Simulation summary

LuInN2 [No. 141]; LDA; calculated lowest direct band-gap energy E_dir 1.383 eV
B3N2P [No. 119]; LDA (remark: doubtful); direction-averaged hole mass mh (harmonic mean) 0.287 m0